Computed values

Formula & Symmetry & System & Functional & Remark & Result \\
\hline
hexagonal vanadium gallium carbide V2GaC & P63/mmc, No. 194 & Mg-for-vanadium substitution, 1-in-16 replacement & DFT-PBEsol & - & substitution energy E_sub 2.02 eV \\
monoclinic Ba2ZnAgPb2 intermetallic & C2/m, No. 12 & - & SevenNet-l3i5 (machine-learned potential) & - & bulk modulus 33 GPa \\
scheelite-type BaWO4 & I41/a & Ag substituting for W, 1 in 8 & DFT-HSE06 & doubtful: it includes the strain energy of another functional's geometry & substitution energy E_sub 15.18 eV \\
trigonal platinum palladium telluride PtPd3Te8 & P-3m1, No. 164 & (10-10) face, 3.5 Å slab & DFT-PBEsol & - & E_vac − E_VBM 4.61 eV \\
monoclinic La8P4S3 & C2/m, No. 12 & neutral missing La atom (next to 3 P and 3 S), pure-element reservoirs, 30-atom supercell & DFT-PBEsol & - & formation enthalpy 4.51 eV \\
BaNiPtP3 & P21/c & - & PET-OMat-S (machine-learned potential) & - & bulk modulus 79 GPa \\
monoclinic Ca3Ni2Sn4 intermetallic & C2/m, No. 12 & (010) face, 4.6 Å slab & DFT-HSE06 & - & D(E) averaged from about 0.2 eV below to about 0.2 eV above E_F 0.525 states/eV per atom \\
tetragonal Ag2TeI4 & I4/m, No. 87 & (100) face, 12.0 Å slab & DFT-r2SCAN & - & E_vac − E_VBM 6.28 eV \\